hybrid DFT (HSE06) gives ordered Sn0.5Ge1.5C (P3m1, #156) (at 5 GPa) a theoretical band-gap energy of 0.00 eV.
hybrid DFT (HSE06) gives Sr2RuAlO6 (Fm-3m, #225) (+1.5% biaxial strain in the (001) plane, other dimensions held) (remark: not the ground state) a net spin moment of 0.30 μB per atom.